Simulation summary

Mg/Au(100) (single adatom)
functional: transition-state theory on r2SCAN+rVV10
remark: this method missed its lab check on barriers
hopping rate per path in the easiest direction at 25 °C: 14 s⁻¹
hopping rate per path in the easiest direction at 100 °C: 3000 s⁻¹
hopping rate per path in the easiest direction at 250 °C: 1.4e+06 s⁻¹
hopping rate per path in the easiest direction at 400 °C: 4.2e+07 s⁻¹

Pd/Mg(0001) (single adatom)
functional: transition-state theory on r2SCAN+rVV10
remark: this method missed its lab check on barriers
hopping rate per path in the easiest direction at 25 °C: 8.1e+10 s⁻¹

Na adatom on single-layer 1T-PtS2
functional: transition-state theory on PBEsol with r2SCAN+rVV10's prefactor
remark: the same calculation in r2SCAN+rVV10 missed its lab check on barriers
hopping rate per path in the easiest direction at 25 °C: 9.1e+10 s⁻¹

a single Y adatom on bare MgO(100)
functional: transition-state theory on rev-vdW-DF2 with r2SCAN+rVV10's prefactor
remark: the same calculation in r2SCAN+rVV10 missed its lab check on barriers; the program warned about an electronic state
hopping rate per path in the easiest direction at 25 °C: 1.4 s⁻¹
hopping rate per path in the easiest direction at 100 °C: 360 s⁻¹
hopping rate per path in the easiest direction at 250 °C: 210000 s⁻¹
hopping rate per path in the easiest direction at 400 °C: 7.2e+06 s⁻¹

isolated Al adatom on strained Cu(110) (in-plane ε_xx = ε_yy = −1.5%)
functional: transition-state theory on PBEsol with r2SCAN+rVV10's prefactor
remark: not checked against measurements
hopping rate per path in the easiest direction at 25 °C: 2.3e+08 s⁻¹
hopping rate per path in the easiest direction at 100 °C: 1.6e+09 s⁻¹
hopping rate per path in the easiest direction at 250 °C: 1.5e+10 s⁻¹
hopping rate per path in the easiest direction at 400 °C: 5.1e+10 s⁻¹

isolated Ni adatom on strained Ag(111) (in-plane ε_xx = ε_yy = −1.5%)
functional: transition-state theory on r2SCAN+rVV10
remark: not checked against measurements; only a scale, as the barrier is under 3 kT
hopping rate per path in the easiest direction at 25 °C: 1.5e+11 s⁻¹
hopping rate per path in the easiest direction at 100 °C: 2.6e+11 s⁻¹
hopping rate per path in the easiest direction at 250 °C: 4.6e+11 s⁻¹
hopping rate per path in the easiest direction at 400 °C: 6.5e+11 s⁻¹

single Sb atom adsorbed on TiN(111) with a monolayer of NH in the positions the next N layer would occupy
functional: transition-state theory on RPBE
remark: the same calculation in r2SCAN+rVV10 missed its lab check on barriers; it may desorb before it hops; it has partly or wholly broken a bond of the surface; an idealized termination; the prefactor is assumed, and may be tenfold off
hopping rate per path in the easiest direction at 25 °C: 0.24 s⁻¹
hopping rate per path in the easiest direction at 100 °C: 150 s⁻¹
hopping rate per path in the easiest direction at 250 °C: 250000 s⁻¹
hopping rate per path in the easiest direction at 400 °C: 1.6e+07 s⁻¹

Ga/Ru(0001) (single adatom)
functional: transition-state theory on RPBE with r2SCAN+rVV10's prefactor
remark: the same calculation in r2SCAN+rVV10 missed its lab check on barriers; only a scale, as the barrier is under 3 kT
hopping rate per path in the easiest direction at 250 °C: 1.5e+11 s⁻¹
hopping rate per path in the easiest direction at 400 °C: 2.7e+11 s⁻¹

one Mo atom adsorbed on the Al(111) slab with an applied equibiaxial tensile strain of 1.5%
functional: transition-state theory on r2SCAN+rVV10
remark: not checked against measurements; functionals disagree on its spin; only a scale, as the barrier is under 3 kT
hopping rate per path in the easiest direction at 250 °C: 2.9e+11 s⁻¹
hopping rate per path in the easiest direction at 400 °C: 5.1e+11 s⁻¹

a single S adatom on Ir(100)
functional: transition-state theory on RPBE with r2SCAN+rVV10's prefactor
remark: the same calculation in r2SCAN+rVV10 missed its lab check on barriers
hopping rate per path in the easiest direction at 25 °C: 0.082 s⁻¹
hopping rate per path in the easiest direction at 100 °C: 45 s⁻¹
hopping rate per path in the easiest direction at 250 °C: 61000 s⁻¹
hopping rate per path in the easiest direction at 400 °C: 3.3e+06 s⁻¹

single In atom adsorbed on the pristine β-Si3N4(0001) surface
functional: transition-state theory on rev-vdW-DF2
remark: the same calculation in r2SCAN+rVV10 missed its lab check on barriers; the search for paths was incomplete; the adatom is metastable, as it's lower once it enters or rearranges the surface; the surface is metastable, as it has a lower form; the prefactor is assumed, and may be tenfold off
hopping rate per path in the easiest direction at 25 °C: 320000 s⁻¹
hopping rate per path in the easiest direction at 100 °C: 1.2e+07 s⁻¹
hopping rate per path in the easiest direction at 250 °C: 7.7e+08 s⁻¹
hopping rate per path in the easiest direction at 400 °C: 8.3e+09 s⁻¹

a single F adatom on bare ZrN(100)
functional: transition-state theory on rev-vdW-DF2 with r2SCAN+rVV10's prefactor
remark: the same calculation in r2SCAN+rVV10 missed its lab check on barriers; the program warned about an electronic state
hopping rate per path in the easiest direction at 25 °C: 1200 s⁻¹
hopping rate per path in the easiest direction at 100 °C: 88000 s⁻¹
hopping rate per path in the easiest direction at 250 °C: 1.2e+07 s⁻¹
hopping rate per path in the easiest direction at 400 °C: 1.9e+08 s⁻¹

Re/Pd(111) (single adatom)
functional: transition-state theory on PBEsol
remark: the same calculation in r2SCAN+rVV10 missed its lab check on barriers; functionals disagree on its spin; only a scale, as the barrier is under 3 kT
hopping rate per path in the easiest direction at 100 °C: 2.9e+11 s⁻¹
hopping rate per path in the easiest direction at 250 °C: 6e+11 s⁻¹
hopping rate per path in the easiest direction at 400 °C: 8.9e+11 s⁻¹

single Ru adatom on Co(0001) with Ni in a quarter of its top layer
functional: transition-state theory on r2SCAN+rVV10 with RPBE's prefactor
remark: not checked against measurements; the added element's arrangement is assumed
hopping rate per path in the easiest direction at 25 °C: 5.6e+09 s⁻¹
hopping rate per path in the easiest direction at 100 °C: 1.8e+10 s⁻¹
hopping rate per path in the easiest direction at 250 °C: 6.7e+10 s⁻¹

single Ir atom adsorbed on the pristine β-Mo2N(001) surface
functional: transition-state theory on r2SCAN+rVV10 with rev-vdW-DF2's prefactor
remark: this method missed its lab check on barriers; a lower route may have been missed; a lower site may have been missed; the adatom is metastable, as it's lower once it enters or rearranges the surface; the slab's magnetism may be an artefact
hopping rate per path in the easiest direction at 25 °C: 3.1e-12 s⁻¹
hopping rate per path in the easiest direction at 100 °C: 1.6e-07 s⁻¹
hopping rate per path in the easiest direction at 250 °C: 0.039 s⁻¹
hopping rate per path in the easiest direction at 400 °C: 38 s⁻¹

a single Zn adatom on Mo(211)
functional: transition-state theory on RPBE with r2SCAN+rVV10's prefactor
remark: the same calculation in r2SCAN+rVV10 missed its lab check on barriers
hopping rate per path in the easiest direction at 25 °C: 8e+07 s⁻¹
hopping rate per path in the easiest direction at 100 °C: 6.3e+08 s⁻¹
hopping rate per path in the easiest direction at 250 °C: 6.7e+09 s⁻¹
hopping rate per path in the easiest direction at 400 °C: 2.5e+10 s⁻¹